Computed values

Compound	Symmetry	System	Method	Remark	Result
PtNi3	R-3m	(11-20) surface, 5.2 Å film	LDA	-	magnetization M 0.61 Bohr magnetons per atom
KMgAgSe2	Cmme	neutral Ag-on-Mg antisite defect (Ag_Mg), periodic cell with 30 atoms	r2SCAN	-	average outward displacement of the defect's nearest neighbors 0.107 Å; greatest distance moved by any host atom 0.162 Å
Ti2V3Si4	P21/c	-	PBEsol	-	lowest zone-center optical phonon frequency (negative if imaginary) 151.4 1/cm
La3NbO7	C2221	substitutional Hf on the Nb site (Hf_Nb), sublattice concentration 1/4	PBEsol	-	substitution energy E_sub 0.34 eV
Cs2PtCl2Br2	Pmm2	-	r²SCAN+D3(BJ)	doubtful	m_h* (harmonic average over directions) 4.552 m0
CoPt4Ni	P4/mmm	-	PBEsol	-	magnetization M 0.68 Bohr magnetons per atom
Cs2TlMnCl6	Fm-3m	-	r2SCAN	without LO-TO splitting	highest Γ-point phonon frequency 242 1/cm
ScGe2	Fddd	-	r2SCAN	-	a-axis length 5.290 Å; cell parameter along the b axis 5.294 Å; cell parameter along the c axis 16.78 Å; theoretical density 5.377 g/cc; average nearest-neighbour interatomic distance 2.639 Å; Sc–neighbour distance averaged over the 12 closest atoms 3.114 Å
Zr5TiC6(100) surface	C2/m	20.8 Å thin film	PET-OMAD-S (machine-learned potential)	-	specific surface energy 1.71 J/m^2
K2LaO6I	Fm-3m	-	HSE06	-	theoretical largest E_g near the Fermi energy 4.333 eV; theoretical energy separation between the highest filled and lowest empty states 4.333 eV
Ir3Zn	P-6m2	-	MVS	-	DOS within ~0.2 eV of E_F 0.827 states/eV per atom; ⟨v_F⟩ 4.112 10⁵ m/s
CuZnOS(11-20) surface	P3m1	8.3 Å thin film	r2SCAN	-	DOS within ~0.2 eV of E_F 0.523 states/eV per atom